Simulation summary

Task: estimate the PBEsol on r2SCAN+rVV10 geometries result for La in place of Hf at the 180° domain wall on (010) in polar orthorhombic (Pca21) Hf0.5Zr0.5O2 (with the tetragonal pattern reversed and the polar layers in register, which is locally Pbca, cations ordered in planes that alternate along c, charge -1, defect at (0, 0, 0) of the non-polar parent's cell, one defect per 53 Å² of wall, wall moving with oxygen crossing the cation plane) (remark: not checked against measurements).
Answer: DW migration barrier, defect-free, same wall area 0.729 eV

Task: estimate the HSE06 on r2SCAN+rVV10 geometries result for Be in place of Al at the 180° domain wall on (10-10) in wurtzite AlN (the zigzag inversion boundary IDB*, charge -1, one defect per 93 Å² of wall, wall moving held flat) (remark: not checked against measurements).
Answer: DW migration barrier, defect-free, same wall area 3.071 eV